* tetragonal Ru2USi2 (space group #139): r2SCAN meta-GGA formation energy -0.83 eV/atom
* cubic Mg23Nd6C (space group #225): r2SCAN meta-GGA formation energy -0.13 eV/atom
* orthorhombic GaPt3Rh (space group #63): r2SCAN meta-GGA formation energy -0.33 eV/atom
* RaPuO4 (space group Pbcm): r²SCAN+U formation energy -2.94 eV/atom